First-principles data

Cs2TlAg3Cl6 (P4/mmm, No. 123) / r2SCAN+rVV10 / number of electrons in occupied 5p states per Cs atom: 6.0 / occupied Cs 5p band centre relative to the VBM: -8.53 eV / number of electrons in occupied 6s states per Tl atom: 2.0 / occupied Tl 6s band centre relative to the VBM: -4.20 eV / number of electrons in occupied 6p states per Tl atom: 0.8 / number of electrons in occupied 4d states per Ag atom: 9.8
C14H12CuN6NiO2 (C2/c, No. 15) / r2SCAN+rVV10 / Cu-site Vzz: -14.8 ×10²¹ V/m² / electric field gradient asymmetry η at the copper nucleus: 0.28 / modulus of the copper nuclear quadrupole coupling e²Qq/h: 78.9 MHz / highest ν_NQR(Cu): 40.0 MHz / Ni-site Vzz: -4.88 ×10²¹ V/m² / electric field gradient asymmetry η at the nickel nucleus: 0.00
Ca4Al3Ge (Pmm2, No. 25) / r2SCAN meta-GGA / incompressibility: 39 GPa
Li2TlReBr8 (P-1, No. 2) / HSE06 hybrid DFT / calculated E_gap: 0.61 eV
YCoZn4 (Pmma, No. 51) / r2SCAN meta-GGA / orbital-resolved DOS at EF for Y 4d (eV⁻¹ per Y atom): 0.84 / orbital-resolved DOS at EF for Co 3d (eV⁻¹ per Co atom): 0.78 / orbital-resolved DOS at EF for Zn 3d (eV⁻¹ per Zn atom): 0.011
C7H8AgN3O4 (P-1) / r2SCAN+rVV10 / number of electrons in occupied 4d states per Ag atom: 9.8 / occupied Ag 4d band centre relative to the VBM: -2.05 eV / number of electrons in occupied 2p states per C atom: 2.6 / occupied C 2p band centre relative to the VBM: -5.74 eV / number of electrons in occupied 2p states per O atom: 4.6 / occupied O 2p band centre relative to the VBM: -4.00 eV
Rb3P2Cl9 (P-3m1, No. 164) / r2SCAN+rVV10 / P-site Vzz: -2.94 ×10²¹ V/m² / electric field gradient asymmetry η at the phosphorus nucleus: 0.00
V6WRu (Amm2, No. 38) / r2SCAN meta-GGA / elastic tensor component C11: 287 GPa / elastic tensor component C12: 162 GPa / elastic tensor component C13: 217 GPa / elastic tensor component C22: 366 GPa / elastic tensor component C23: 161 GPa / elastic tensor component C33: 310 GPa
La4Pt2Au3 (P-3m1, No. 164) / r2SCAN meta-GGA / optical reflectivity R at 450 nm: 41 % / optical reflectivity R at 550 nm: 48 % / optical reflectivity R at 633 nm: 56 % / optical reflectivity R at 650 nm: 59 %
YAl (Cmcm, No. 63) / r2SCAN meta-GGA / spectral width of the hyperbolic regime: 0.00 eV / mean ε2 over 800–2500 nm (interband only, no Drude term): 25
TiTaMn2Rh2Al2 (P-4m2, No. 115) / r2SCAN meta-GGA / magnetic moment per atom: 0.12 μB per atom
Ba2TaMoN5 (Cmc21, No. 36) / r2SCAN shifted to the HSE06 gap / n(0): 2.57 / electronic part of the relative permittivity (εel): 6.59 / index of refraction at 589 nm: 2.75 / long-wavelength birefringence: 0.278 / double refraction for 589 nm light: 0.391 / lowest photon energy with direct absorption coefficient α_dir ≥ 1 μm⁻¹: 2.66 eV